Computed values

- monoclinic chromium diarsenide (CrAs2) (#12): PBEsol+DMFT maximum dynamically screened moment of a d shell in the paramagnetic state 0.392 Bohr magnetons, max. instantaneous d moment 1.995 Bohr magnetons, effective mass enhancement 1.362
- monoclinic VCdI4 (#12): PBEsol+DMFT maximum dynamically screened moment of a d shell in the paramagnetic state 3.027 Bohr magnetons, max. instantaneous d moment 3.122 Bohr magnetons
- tetragonal iron dioxide (FeO2) (#136): PBEsol+DMFT (remark: not the ground state; doubtful: differences from other cells or methods may come from unequal k-meshes, smearings or other settings) maximum dynamically screened moment of a d shell in the paramagnetic state 1.881 Bohr magnetons, max. instantaneous d moment 2.325 Bohr magnetons, effective mass enhancement 4.633
- trigonal TiGe2O6 (#162): PBEsol+DMFT maximum dynamically screened moment of a d shell in the paramagnetic state 0.000 Bohr magnetons, max. instantaneous d moment 1.131 Bohr magnetons
- tetragonal TiNiCo5 (#123): PBEsol+DMFT maximum dynamically screened moment of a d shell in the paramagnetic state 0.868 Bohr magnetons, max. instantaneous d moment 1.629 Bohr magnetons, effective mass enhancement 2.358
- rhombohedral Ni2Ag3 (#166), constrained to the Pt2Ag3 lattice: PBEsol+DMFT maximum dynamically screened moment of a d shell in the paramagnetic state 0.633 Bohr magnetons, max. instantaneous d moment 1.030 Bohr magnetons, effective mass enhancement 4.635
- hexagonal MgNiP (#187): PBEsol+DMFT maximum dynamically screened moment of a d shell in the paramagnetic state 0.036 Bohr magnetons, max. instantaneous d moment 0.939 Bohr magnetons, effective mass enhancement 1.156
- orthorhombic HfV2S4 (#74): PBEsol+DMFT maximum dynamically screened moment of a d shell in the paramagnetic state 2.852 Bohr magnetons, max. instantaneous d moment 3.025 Bohr magnetons
- L12 TiCo3 (Pm-3m), -0.75% biaxial strain in the (001) plane: PBEsol+DMFT maximum dynamically screened moment of a d shell in the paramagnetic state 0.379 Bohr magnetons, max. instantaneous d moment 1.616 Bohr magnetons, effective mass enhancement 1.684
- orthorhombic CoPtCu (#44): PBEsol+DMFT maximum dynamically screened moment of a d shell in the paramagnetic state 1.525 Bohr magnetons, max. instantaneous d moment 1.847 Bohr magnetons, effective mass enhancement 4.054
- monoclinic nickel thiogallate (NiGa2S4) (#12): PBEsol+DMFT maximum dynamically screened moment of a d shell in the paramagnetic state 1.773 Bohr magnetons, max. instantaneous d moment 1.848 Bohr magnetons
- Bi2Pd (I4/mmm): PBEsol+DMFT maximum dynamically screened moment of a d shell in the paramagnetic state 0.016 Bohr magnetons, max. instantaneous d moment 0.688 Bohr magnetons, effective mass enhancement 1.008